Calculated properties

Crystal	Space group	Functional	First-neighbor distance r(Pd–Pd) [Å]	Closest Pd–Pt contact distance [Å]	First-neighbor distance r(Pt–Pt) [Å]	Closest Sr–Pd contact distance [Å]
SrPd9Pt3	No. 12	r²SCAN	2.63	2.63	2.63	3.20